DFT results

crystal	space group	case	method	remark	result
SbSeCl	R-3m	-	r2SCAN+D4	-	hole effective mass (harmonic mean over directions) 0.852 m_e
YClBr₂	C2/m	-	r2SCAN+D3(BJ)-ATM+SOC	doubtful	hole effective mass (harmonic mean over directions) 1.580 m_e
In2Al3P4Sb	R3m	-	DFT (LDA)	-	hole effective mass (harmonic mean over directions) 0.256 m_e
UO₂F₂	R3̄m	2D sheet, 1 layer	r2SCAN+rVV10+SOC	-	hole effective mass (harmonic mean over directions) 3.365 m_e
ordered Mg₀.₅Zn₀.₅Se	Cm	-	DFT (PBEsol)	-	hole effective mass (harmonic mean over directions) 0.348 m_e; VRH shear modulus G 20.16 GPa; Hill Young's modulus EH 53.98 GPa; largest normal-mode wavenumber at the simulation cell's Brillouin-zone center 299.6 cm^-1; Voigt-Reuss-Hill Poisson ratio ν_VRH 0.339; longitudinal sound velocity vl (polycrystalline) 4.415 km/s
ordered In₀.₅Ga₀.₅Se	P3m1	2D sheet, 2 layers	DFT (LDA)	-	hole effective mass (harmonic mean over directions) 2.732 m_e
CaTiIrGa	F4̄3m	-	r2SCAN+SOC	doubtful	hole effective mass (harmonic mean over directions) 0.960 m_e
NaTl₂AlF₆	Fm3̄m	-	DFT (PBEsol)	-	hole effective mass (harmonic mean over directions) 1.053 m_e; VRH shear modulus G 20.24 GPa; Hill Young's modulus EH 53.55 GPa; C11 77.76 GPa; C12 36.71 GPa
Ba₈CaSe₃Te₆	P31m	-	r2SCAN+D4	-	hole effective mass (harmonic mean over directions) 0.479 m_e
As₄SeS₃Br₄	Cm	-	BEEF-vdW	-	hole effective mass (harmonic mean over directions) 2.398 m_e
BiSbSe3	Pmn21	sheet, 1 layer	DFT (LDA)	doubtful	hole effective mass (harmonic mean over directions) 0.465 m_e
Cu₃ScAl₂SiSe₈	P4̄	-	DFT (PBEsol)	-	hole effective mass (harmonic mean over directions) 0.939 m_e; enthalpy of mixing ΔH_mix from the P4̄ end members Cu₃Sc₃SiSe₈ and Cu₃Al₃SiSe₈ 4.043 meV per atom
MgBeSe₂	Cm	-	r2SCAN+D3(BJ)-ATM	-	hole effective mass (harmonic mean over directions) 0.517 m_e
Mo₃WO₈F₈	Imm2	-	r2SCAN+rVV10	doubtful	hole effective mass (harmonic mean over directions) 1.742 m_e
Sn₃PtS₈	P3̄m1	-	r2SCAN+D3(BJ)	-	hole effective mass (harmonic mean over directions) 0.636 m_e; enthalpy of mixing ΔH_mix from the P3̄m1 end members SnS₂ and PtS₂ -13.65 meV per atom
AgPbI₃	Cmc2₁	2D sheet, 1 layer	DFT (LDA)	-	hole effective mass (harmonic mean over directions) 1.436 m_e
BaPdO3	P63mc	-	DFT (r2SCAN)	doubtful	hole effective mass (harmonic mean over directions) 3.209 m_e
WMo2Se3Te3	Cm	sheet, 1 layer	vdW-DF-cx	-	hole effective mass (harmonic mean over directions) 0.636 m_e
KNaMnH6	F-43m	-	LDA (VWN)	doubtful	hole effective mass (harmonic mean over directions) 1.787 m_e
K₂Cd₂STe₂	C2/m	-	DFT (PBEsol)	-	hole effective mass (harmonic mean over directions) 0.450 m_e; VRH shear modulus G 7.34 GPa; Hill Young's modulus EH 19.55 GPa; Voigt-Reuss-Hill Poisson ratio ν_VRH 0.331; longitudinal sound velocity vl (polycrystalline) 2.597 km/s; transverse elastic wave velocity in the polycrystal 1.306 km/s
γ-PdCl2	P21/c	sheet, 2 layers	rev-vdW-DF2	-	hole effective mass (harmonic mean over directions) 1.415 m_e
MgCdTe2	Cm	-	DFT (PBEsol)	-	hole effective mass (harmonic mean over directions) 0.281 m_e; VRH shear modulus G 12.73 GPa; Hill Young's modulus EH 34.41 GPa; Voigt-Reuss-Hill Poisson ratio ν_VRH 0.352; longitudinal sound velocity vl (polycrystalline) 3.404 km/s; transverse elastic wave velocity in the polycrystal 1.626 km/s
HfTi3Pd4In2Sb2	C2	-	DFT (PBEsol)	-	hole effective mass (harmonic mean over directions) 0.861 m_e
Sn₂GeSe₃	P3m1	-	WC	-	hole effective mass (harmonic mean over directions) 0.227 m_e